Computed values

An O atom (bonded to 1 In and 2 Ga; 2.86 Å from the defect) at interstitial H (charge -1; as a hydroxyl; nearest metals In at 2.6 Å, In at 2.6 Å, Ga at 2.7 Å, Ga at 2.8 Å and Ga at 3.0 Å) in amorphous mixed oxide of indium, gallium and zinc in the atomic proportions 1:2:1 was studied in DFT-r2SCAN (remark: not checked against measurements; a learned potential made the glass; metals trap two of the electrons, and in HSE06 such forms are almost never as stable as charge +1; includes a lasting rearrangement of the glass; without the cell's charged background, about 0.2 eV higher per unit of positive charge; with the core hole its sign may differ), where its O 1s binding energy shift in the initial-state approximation, relative to the O mean in the pristine film equals 0.16 eV and its change in the atom's initial-state O 1s binding energy on introducing the defect equals 0.56 eV.
Within DFT-r2SCAN, an O atom (bonded to 3 In; 3.32 Å from the defect) at an O vacancy with one H 3.3 Å away (charge -1; as H on metal; the missing O was bonded to 3 In; the metals nearest to the vacant site are In at 1.4 Å, In at 1.9 Å, In at 2.3 Å, In at 3.1 Å and In at 3.8 Å) in amorphous In₂O₃ (a-In₂O₃) (remark: not checked against measurements; a learned potential made the glass; metals trap two of the electrons, and in HSE06 such forms are almost never as stable as charge +1; without the cell's charged background, about 0.2 eV higher per unit of positive charge; with the core hole its sign may differ) is found to have an O 1s binding energy shift in the initial-state approximation, relative to the O mean in the pristine film of -0.27 eV and a change in the atom's initial-state O 1s binding energy on introducing the defect of -0.04 eV.
Within DFT-r2SCAN, an O atom (bonded to 3 Ga; 3.95 Å from the defect) at interstitial H (charge +1; as a hydroxyl; nearest metals Zn at 2.4 Å, Ga at 2.6 Å, In at 2.7 Å, Ga at 2.9 Å and Ga at 3.3 Å) in amorphous mixed oxide of indium, gallium and zinc in the atomic proportions 1:4:1 (remark: not checked against measurements; a learned potential made the glass; without the cell's charged background, about 0.2 eV higher per unit of positive charge; with the core hole its sign may differ) is found to have an O 1s binding energy shift in the initial-state approximation, relative to the O mean in the pristine film of 0.67 eV and a change in the atom's initial-state O 1s binding energy on introducing the defect of 0.04 eV.
An O atom (bonded to 3 In; to 4 In without the defect; 2.97 Å from the defect) at interstitial H (charge +1; as a hydroxyl; nearest metals In at 2.6 Å, In at 2.6 Å, Zn at 2.7 Å, In at 2.8 Å and In at 3.3 Å) in amorphous In-Ga-Zn oxide (In:Ga:Zn = 10:1:1) was studied in DFT-r2SCAN (remark: not checked against measurements; a learned potential made the glass; without the cell's charged background, about 0.2 eV higher per unit of positive charge; with the core hole its sign may differ), where its O 1s binding energy shift in the initial-state approximation, relative to the O mean in the pristine film equals 0.19 eV and its change in the atom's initial-state O 1s binding energy on introducing the defect equals -0.10 eV.
Within DFT-r2SCAN, an O atom (bonded to 4 Zn; 3.96 Å from the defect) at an O vacancy (charge 0; the missing O was bonded to 4 Zn; nearest metals Zn at 1.2 Å, Zn at 1.5 Å, Zn at 2.6 Å, Zn at 3.0 Å and Zn at 3.0 Å) in amorphous InZnO_x (In/Zn = 1/3) (remark: not checked against measurements; a learned potential made the glass; it may ionize in a larger cell; includes a lasting rearrangement of the glass; with the core hole its sign may differ) is found to have an O 1s binding energy shift in the initial-state approximation, relative to the O mean in the pristine film of 0.17 eV and a change in the atom's initial-state O 1s binding energy on introducing the defect of 0.19 eV.
Within DFT-r2SCAN, an O atom (bonded to 3 In; 2.54 Å from the defect) at an O vacancy (charge +2; the missing O was bonded to 2 In and 2 Ga; nearest metals Ga at 2.3 Å, In at 2.3 Å, Ga at 2.4 Å, In at 2.6 Å and Ga at 3.4 Å) in amorphous InGaO_x (In/Ga = 3/1) (remark: not checked against measurements; a learned potential made the glass; includes a lasting rearrangement of the glass; without the cell's charged background, about 0.2 eV higher per unit of positive charge; with the core hole its sign may differ) is found to have an O 1s binding energy shift in the initial-state approximation, relative to the O mean in the pristine film of 0.09 eV and a change in the atom's initial-state O 1s binding energy on introducing the defect of 0.37 eV.
An O atom (bonded to 3 In and 1 Ga; to 2 In, 1 Ga and 1 Zn without the defect; 3.39 Å from the defect) at an O vacancy holding one H (charge -1; as H on metal; the missing O was bonded to 1 In, 1 Ga and 1 Zn; nearest metals Zn at 1.5 Å, Ga at 1.8 Å, In at 2.0 Å, Ga at 2.7 Å and Zn at 3.5 Å) in amorphous mixed oxide of indium, gallium and zinc in the atomic proportions 2:1:1 was studied in DFT-r2SCAN (remark: not checked against measurements; a learned potential made the glass; the structure isn't a minimum in HSE06; it may ionize in a larger cell; metals trap two of the electrons, and in HSE06 such forms are almost never as stable as charge +1; without the cell's charged background, about 0.2 eV higher per unit of positive charge; with the core hole its sign may differ), where its O 1s binding energy shift in the initial-state approximation, relative to the O mean in the pristine film equals 0.04 eV and its change in the atom's initial-state O 1s binding energy on introducing the defect equals -0.24 eV.
Within DFT-r2SCAN, an O atom (bonded to 4 Zn; 2.82 Å from the defect) at interstitial H (charge -1; as H on metal; nearest metals Zn at 1.7 Å, Zn at 1.7 Å, Zn at 2.6 Å, In at 2.6 Å and In at 3.3 Å) in amorphous In-Zn oxide (In:Zn = 1:5) (remark: not checked against measurements; a learned potential made the glass; usually not the lowest form at this charge; without the cell's charged background, about 0.2 eV higher per unit of positive charge; with the core hole its sign may differ) is found to have an O 1s binding energy shift in the initial-state approximation, relative to the O mean in the pristine film of -0.37 eV and a change in the atom's initial-state O 1s binding energy on introducing the defect of -0.18 eV.
An O atom (bonded to 2 In and 1 Ga; 2.56 Å from the defect) at interstitial H (charge +1; as a hydroxyl; nearest metals In at 2.5 Å, In at 2.5 Å, In at 2.7 Å, Zn at 3.0 Å and In at 3.3 Å) in amorphous mixed oxide of indium, gallium and zinc in the atomic proportions 2:1:2 was studied in DFT-r2SCAN (remark: not checked against measurements; a learned potential made the glass; without the cell's charged background, about 0.2 eV higher per unit of positive charge; with the core hole its sign may differ), where its O 1s binding energy shift in the initial-state approximation, relative to the O mean in the pristine film equals 0.23 eV and its change in the atom's initial-state O 1s binding energy on introducing the defect equals -0.02 eV.
An O atom (bonded to 1 In and 2 Ga; 2.95 Å from the defect) at an O vacancy holding one H (charge +1; as H on metal; the missing O was bonded to 1 In and 3 Ga; nearest metals Ga at 1.9 Å, Ga at 1.9 Å, Ga at 2.4 Å, In at 2.7 Å and Ga at 3.2 Å) in amorphous InGaO_x (In/Ga = 1/2) was studied in DFT-r2SCAN (remark: not checked against measurements; a learned potential made the glass; without the cell's charged background, about 0.2 eV higher per unit of positive charge; with the core hole its sign may differ), where its O 1s binding energy shift in the initial-state approximation, relative to the O mean in the pristine film equals -0.14 eV and its change in the atom's initial-state O 1s binding energy on introducing the defect equals 0.10 eV.
Within DFT-r2SCAN, an O atom (bonded to 1 In, 1 Ga and 1 Zn; 2.81 Å from the defect) at an O vacancy holding two H (charge 0; as two H on metals; the missing O was bonded to 4 Zn; nearest metals Zn at 1.9 Å, Zn at 1.9 Å, Zn at 1.9 Å, Zn at 2.2 Å and Ga at 3.5 Å) in amorphous mixed oxide of indium, gallium and zinc in the atomic proportions 5:1:6 (remark: not checked against measurements; a learned potential made the glass; with the core hole its sign may differ) is found to have an O 1s binding energy shift in the initial-state approximation, relative to the O mean in the pristine film of 0.54 eV and a change in the atom's initial-state O 1s binding energy on introducing the defect of 0.10 eV.
Within DFT-r2SCAN, an O atom (bonded to 3 Ga; 3.75 Å from the defect) at an O vacancy (charge 0; the missing O was bonded to 2 Ga and 1 Zn; nearest metals Ga at 1.6 Å, Ga at 1.7 Å, Zn at 2.6 Å, Ga at 3.0 Å and Ga at 3.3 Å) in amorphous GaZnO_x (Ga/Zn = 5/1) (remark: not checked against measurements; a learned potential made the glass; with the core hole its sign may differ) is found to have an O 1s binding energy shift in the initial-state approximation, relative to the O mean in the pristine film of 0.59 eV and a change in the atom's initial-state O 1s binding energy on introducing the defect of 0.00 eV.
An O atom (bonded to 2 In and 1 Zn; 3.04 Å from the defect) at an O vacancy with one H 4.0 Å away (charge -1; as H on metal; the missing O was bonded to 2 Ga and 2 Zn; the metals nearest to the vacant site are Ga at 1.3 Å, Zn at 1.8 Å, Zn at 2.0 Å, Zn at 3.1 Å and Ga at 3.6 Å) in amorphous mixed oxide of indium, gallium and zinc in the atomic proportions 1:3:6 was studied in DFT-r2SCAN (remark: not checked against measurements; a learned potential made the glass; metals trap two of the electrons, and in HSE06 such forms are almost never as stable as charge +1; includes a lasting rearrangement of the glass; without the cell's charged background, about 0.2 eV higher per unit of positive charge; with the core hole its sign may differ), where its O 1s binding energy shift in the initial-state approximation, relative to the O mean in the pristine film equals 0.34 eV and its change in the atom's initial-state O 1s binding energy on introducing the defect equals 0.10 eV.
An O atom (of a hydroxyl; neighbours Zn at 2.00 Å (which has 4 O), Zn at 2.00 Å (4 O), Zn at 2.20 Å (3 O); H at 0.994 Å; 0.99 Å from the defect) at interstitial H (charge -1; as a hydroxyl; nearest metals Zn at 2.3 Å, Zn at 2.3 Å, Zn at 2.4 Å, Zn at 2.6 Å and Zn at 2.9 Å) in amorphous GaZnO_x (Ga/Zn = 1/5) was studied in DFT-r2SCAN (remark: not checked against measurements; a learned potential made the glass; it may ionize in a larger cell; metals trap two of the electrons, and in HSE06 such forms are almost never as stable as charge +1; includes a lasting rearrangement of the glass; without the cell's charged background, about 0.2 eV higher per unit of positive charge; with the core hole its sign may differ), where its O 1s binding energy shift in the initial-state approximation, relative to the O mean in the pristine film equals 0.62 eV and its change in the atom's initial-state O 1s binding energy on introducing the defect equals 0.76 eV.
Within DFT-r2SCAN, an O atom (bonded to 2 In and 2 Zn; 2.53 Å from the defect) at an O vacancy with one H 2.4 Å away (charge -1; as H on metal; the missing O was bonded to 2 In and 2 Zn; the metals nearest to the vacant site are In at 1.8 Å, Zn at 2.2 Å, In at 2.4 Å, Zn at 2.4 Å and Zn at 3.5 Å) in amorphous InZnO_x (In/Zn = 1/2) (remark: not checked against measurements; a learned potential made the glass; it may ionize in a larger cell; metals trap two of the electrons, and in HSE06 such forms are almost never as stable as charge +1; without the cell's charged background, about 0.2 eV higher per unit of positive charge; with the core hole its sign may differ) is found to have an O 1s binding energy shift in the initial-state approximation, relative to the O mean in the pristine film of 0.11 eV and a change in the atom's initial-state O 1s binding energy on introducing the defect of -0.06 eV.
Within DFT-r2SCAN, an O atom (bonded to 1 Ga and 3 Zn; 3.35 Å from the defect) at an O vacancy (charge 0; the missing O was bonded to 1 Ga and 3 Zn; nearest metals Zn at 1.6 Å, Zn at 1.7 Å, Ga at 1.8 Å, Zn at 2.3 Å and Zn at 3.5 Å) in amorphous GaZnO_x (Ga/Zn = 1/2) (remark: not checked against measurements; a learned potential made the glass; with the core hole its sign may differ) is found to have an O 1s binding energy shift in the initial-state approximation, relative to the O mean in the pristine film of -0.08 eV and a change in the atom's initial-state O 1s binding energy on introducing the defect of -0.27 eV.
Within DFT-r2SCAN, an O atom (bonded to 1 Ga and 2 Zn; 2.89 Å from the defect) at an O vacancy with one H 2.5 Å away (charge -1; as H on metal; the missing O was bonded to 1 Ga and 2 Zn; the metals nearest to the vacant site are Ga at 1.6 Å, Zn at 1.7 Å, Zn at 2.2 Å, Ga at 2.9 Å and Ga at 3.3 Å) in amorphous GaZnO_x (Ga/Zn = 1/1) (remark: not checked against measurements; a learned potential made the glass; metals trap two of the electrons; without the cell's charged background, about 0.2 eV higher per unit of positive charge; with the core hole its sign may differ) is found to have an O 1s binding energy shift in the initial-state approximation, relative to the O mean in the pristine film of -0.13 eV and a change in the atom's initial-state O 1s binding energy on introducing the defect of 0.01 eV.
An O atom (bonded to 3 Ga; 3.43 Å from the defect) at interstitial H (charge -1; as H on metal; nearest metals Zn at 1.6 Å, In at 1.9 Å, Zn at 2.5 Å, Ga at 3.5 Å and Ga at 3.5 Å) in amorphous InGaZnO₄ (a-InGaZnO₄) was studied in DFT-r2SCAN (remark: not checked against measurements; a learned potential made the glass; usually not the lowest form at this charge; without the cell's charged background, about 0.2 eV higher per unit of positive charge; with the core hole its sign may differ), where its O 1s binding energy shift in the initial-state approximation, relative to the O mean in the pristine film equals 0.17 eV and its change in the atom's initial-state O 1s binding energy on introducing the defect equals -0.33 eV.
Within DFT-r2SCAN, an O atom (bonded to 3 Ga; 3.76 Å from the defect) at an O vacancy holding one H (charge +1; as H on metal; the missing O was bonded to 3 Ga; nearest metals Ga at 1.8 Å, Ga at 2.2 Å, Ga at 2.3 Å, Ga at 3.1 Å and Ga at 3.6 Å) in amorphous Ga₂O₃ (a-Ga₂O₃) (remark: not checked against measurements; a learned potential made the glass; without the cell's charged background, about 0.2 eV higher per unit of positive charge; with the core hole its sign may differ) is found to have an O 1s binding energy shift in the initial-state approximation, relative to the O mean in the pristine film of 0.08 eV and a change in the atom's initial-state O 1s binding energy on introducing the defect of 0.07 eV.
Within DFT-r2SCAN, an O atom (bonded to 3 In and 1 Zn; 3.95 Å from the defect) at interstitial H (charge -1; as a hydroxyl; nearest metals Ga at 2.3 Å, In at 2.6 Å, In at 2.8 Å, In at 2.8 Å and Ga at 3.0 Å) in amorphous In-Ga-Zn oxide (In:Ga:Zn = 3:1:2) (remark: not checked against measurements; a learned potential made the glass; it may ionize in a larger cell; metals trap two of the electrons, and in HSE06 such forms are almost never as stable as charge +1; without the cell's charged background, about 0.2 eV higher per unit of positive charge; with the core hole its sign may differ) is found to have an O 1s binding energy shift in the initial-state approximation, relative to the O mean in the pristine film of 0.40 eV and a change in the atom's initial-state O 1s binding energy on introducing the defect of 0.18 eV.
An O atom (bonded to 3 Ga; 2.24 Å from the defect) at interstitial H (charge -1; as a hydroxyl; nearest metals Zn at 2.7 Å, Ga at 2.7 Å, Ga at 2.9 Å, In at 2.9 Å and Ga at 3.2 Å) in amorphous mixed oxide of indium, gallium and zinc in the atomic proportions 1:3:2 was studied in DFT-r2SCAN (remark: not checked against measurements; a learned potential made the glass; metals trap two of the electrons, and in HSE06 such forms are almost never as stable as charge +1; without the cell's charged background, about 0.2 eV higher per unit of positive charge; with the core hole its sign may differ), where its O 1s binding energy shift in the initial-state approximation, relative to the O mean in the pristine film equals -0.23 eV and its change in the atom's initial-state O 1s binding energy on introducing the defect equals 0.10 eV.
Within DFT-r2SCAN, an O atom (bonded to 2 In and 1 Ga; 2.60 Å from the defect) at an O vacancy holding two H (charge +2; as one H on metal and a hydroxyl; the missing O was bonded to 2 In and 2 Ga; nearest metals Ga at 1.9 Å, Ga at 2.4 Å, In at 2.5 Å, In at 3.0 Å and In at 3.4 Å) in amorphous mixed oxide of indium, gallium and zinc in the atomic proportions 2:3:1 (remark: not checked against measurements; a learned potential made the glass; without the cell's charged background, about 0.2 eV higher per unit of positive charge; with the core hole its sign may differ) is found to have an O 1s binding energy shift in the initial-state approximation, relative to the O mean in the pristine film of 0.37 eV and a change in the atom's initial-state O 1s binding energy on introducing the defect of 0.29 eV.
Within DFT-r2SCAN, an O atom (bonded to 1 In and 2 Ga; 2.91 Å from the defect) (the higher in shift of 2 such) at an O vacancy (charge +2; the missing O was bonded to 1 In and 2 Ga; nearest metals In at 1.9 Å, Ga at 2.0 Å, Ga at 2.6 Å, Ga at 2.7 Å and In at 3.3 Å) in amorphous InGaO_x (In/Ga = 1/5) (remark: not checked against measurements; a learned potential made the glass; includes a lasting rearrangement of the glass; without the cell's charged background, about 0.2 eV higher per unit of positive charge; with the core hole its sign may differ) is found to have an O 1s binding energy shift in the initial-state approximation, relative to the O mean in the pristine film of 0.51 eV and a change in the atom's initial-state O 1s binding energy on introducing the defect of 0.42 eV.
An O atom (bonded to 4 In; 3.06 Å from the defect) at an O vacancy (charge 0; the missing O was bonded to 4 In; nearest metals In at 1.9 Å, In at 2.3 Å, In at 2.5 Å, In at 2.7 Å and Zn at 3.1 Å) in amorphous In-Zn oxide (In:Zn = 5:1) was studied in DFT-r2SCAN (remark: not checked against measurements; a learned potential made the glass; it may ionize in a larger cell; with the core hole its sign may differ), where its O 1s binding energy shift in the initial-state approximation, relative to the O mean in the pristine film equals 0.17 eV and its change in the atom's initial-state O 1s binding energy on introducing the defect equals -0.12 eV.